Calculated properties

LiTaN<sub>2</sub> in I-42d, no. 122 by revTPSS (remark: doubtful) -> hole effective mass (harmonic mean over directions) 1.597 m₀
Te<sub>5</sub>Se<sub>3</sub>O<sub>18</sub> in R3, no. 146 by DFT (LDA) -> hole effective mass (harmonic mean over directions) 3.302 m₀
TiSi<sub>3</sub>C<sub>4</sub> in Amm2, no. 38 by MVS (remark: doubtful) -> hole effective mass (harmonic mean over directions) 1.996 m₀
CdAt2 in R-3m by optB88-vdW (remark: doubtful) -> hole effective mass (harmonic mean over directions) 0.787 m₀
SrIn<sub>2</sub>PbCl<sub>6</sub> in R3, no. 146 by DFT (r2SCAN) -> hole effective mass (harmonic mean over directions) 2.692 m₀
Ba<sub>2</sub>Al<sub>3</sub>InO<sub>8</sub> in P3, no. 143 by DFT-PBEsol (remark: doubtful) -> hole effective mass (harmonic mean over directions) 2.814 m₀
In<sub>2</sub>GaAlSb<sub>4</sub> in P-4m2, no. 115 by mTASK -> hole effective mass (harmonic mean over directions) 0.111 m₀
CsNO2 in Imm2 by DFT-PBEsol (remark: doubtful) -> hole effective mass (harmonic mean over directions) 2.623 m₀